Calculated properties

compound	case	method	remark	E$_{ads}$ per HF on the clean slab (negative if exothermic) [eV]
a free-standing (001) film of 6 cation layers cut from antipolar orthorhombic (Pbca) Hf0.5Zr0.5O2	indexed on a 10.0 × 5.2 × 5.1 Å cell, Hf and Zr in alternate planes, with 2 HF taken up on each face per 53 Å² cell	one-shot HSE06 on r²SCAN+rVV10 orbitals and geometries	not checked against measurements; the bare film is only metastable	-2.721